First-principles data

When the TaF2 + O⁺ + 2e⁻ channel in the electron ionization of gas-phase TaOF2 is calculated with B2GP-PLYP-D3(BJ)//ωB97X-D3(BJ) (remark: not checked against measurements; a ground state's spin is unsure), the thermochemical threshold energy at 0 K is 21.79 eV.
We ran LAK on r2SCAN geometries on an O atom (bonded to 3 In and 1 Zn at 2.09 to 2.18 Å) in amorphous In-Ga-Zn-O (In:Ga:Zn = 3:1:2) (no defects, quench #7) (remark: such values missed their lab check; a learned potential made the glass; the sign means little, as η is near 1) and found that its quadrupole coupling C_Q of ¹⁷O is -1.50 MHz.